DFT results

Calculations on Ba<sub>3</sub>Ge<sub>2</sub>N<sub>2</sub> (P2<sub>1</sub>/m) (DFT-r2SCAN optimised structure, b<sub>0</sub> < a<sub>0</sub> < c<sub>0</sub>) with HSE06 (remark: without dispersion, so weakly bound layers or chains may lie too far apart) yield a ρ<sub>0λ</sub> from the directionally averaged conductivity in the constant-mean-free-path approximation of 56.9 ×10⁻¹⁶ Ω m².
Calculations on HfRh3B (Pm-3m) (r2SCAN structure) with r²SCAN (remark: its Fermi surface is small, so slight doping could change this greatly; it has a gap, or nearly one, in some functional, so may be no metal) yield a product of bulk resistivity and electron mean free path, ρ₀λ, for constant mean free path of 646 ×10⁻¹⁶ Ω m².
Calculations on InMg (P4/mmm) (r2SCAN-optimized geometry) with LAK yield a (ρ₀λ)_a, constant mean free path of 7.86 ×10⁻¹⁶ Ω m², a c-axis ρ₀λ figure of merit in the constant-mean-free-path approximation of 8.58 ×10⁻¹⁶ Ω m² and a ρ<sub>0λ</sub> from the directionally averaged conductivity in the constant-mean-free-path approximation of 8.09 ×10⁻¹⁶ Ω m².
Calculations on Ta5Ge3B (P63/mcm) (r2SCAN structure) with LAK yield a (ρ₀λ)_a, constant mean free path of 19.4 ×10⁻¹⁶ Ω m², a c-axis ρ₀λ figure of merit in the constant-mean-free-path approximation of 12.4 ×10⁻¹⁶ Ω m² and a ρ<sub>0λ</sub> from the directionally averaged conductivity in the constant-mean-free-path approximation of 16.3 ×10⁻¹⁶ Ω m².